| formula | symmetry | system | method | remark | result | experiment |
|---|---|---|---|---|---|---|
| Cu$_2$GaTiS$_4$ | No. 82 | - | MACE-MPA-0 (machine-learned potential) | - | E$_{form}$ -0.72 eV per atom | - |
| Rb$_3$LiAg$_2$Bi$_2$ | No. 6 | - | PBEsol | - | bulk modulus K 16 GPa | - |
| Ag3Sn | P63/mmc | +1.6% biaxial strain in the (10-10) plane | PBEsol | doubtful | D(E) averaged from about 0.2 eV below to about 0.2 eV above E$_F$ 0.272 states/eV per atom | - |
| La$_4$BiTe$_3$ | No. 65 | - | HSE12s | - | D(E) averaged from about 0.2 eV below to about 0.2 eV above E$_F$ 0.471 states/eV per atom | - |
| Rb2LiAuH6 | I4/mmm | - | PET-MAD-S 1.6 (machine-learned potential) | - | lowest zone-center optical phonon frequency (negative if imaginary) 73.23 cm⁻¹ | - |
| In3GaAs4 | Amm2 | +4.5% biaxial strain in the (001) plane, other dimensions held | HSE06 | - | energy relative to the unstrained structure 42.76 meV per atom; direction-averaged in-plane stress σ$_{ip}$ (positive for tension) 4.487 GPa | - |
| HfNb$_3$Co$_8$Al$_4$ | No. 221 | - | rMS-RPBEl | - | net magnetization 0.44 Bohr magnetons per atom | - |
| Hg5S3Se2 | Cm | +2.4% uniaxial strain along [010] | Stillinger-Weber (force field) | - | energy relative to the unstrained structure 2.833 meV per atom; applied uniaxial stress (σ > 0 for tension) 1.441 GPa | - |
| Pb2IrBiO6 | R-3 | - | r2SCAN | - | bulk modulus K 119 GPa | - |
| rock-salt ZnO | Fm-3m | -0.5% uniaxial strain along [111] | PBEsol | - | conduction-band effective mass 0.19 m0 | unstrained ZnO (wurtzite, P63mc): electron mass 0.28 m_e (isotropic) |
| VMnPd$_6$ | No. 123 | P = 10 GPa | AM05 | - | net magnetization 0.58 Bohr magnetons per atom | - |
| Au$_2$CuSn$_4$ | No. 12 | - | GAM | - | D(E) averaged from about 0.2 eV below to about 0.2 eV above E$_F$ 0.342 states/eV per atom | - |
| Pt$_4$NiAl$_2$Ge$_3$ | No. 38 | - | PBEsol | - | lowest zone-center optical phonon frequency (negative if imaginary) -45.63 cm⁻¹ | - |
| Mn5ZnGa4 | P4/mmm | +0.8% biaxial strain in the (001) plane | r2SCAN | - | D(E) averaged from about 0.2 eV below to about 0.2 eV above E$_F$ 0.485 states/eV per atom; spin polarisation of the electronic states near the Fermi level -37.80 %; maximum atom-resolved spin moment 3.076 μ_B | - |
| PdAg$_2$Zn$_2$ | No. 166 | - | HSE06 | - | D(E) averaged from about 0.2 eV below to about 0.2 eV above E$_F$ 0.180 states/eV per atom | - |
| In3Cu2Co2Sb3 | P3m1 | - | PET-OMat-S (machine-learned potential) | - | E$_{form}$ 0.01 eV per atom | - |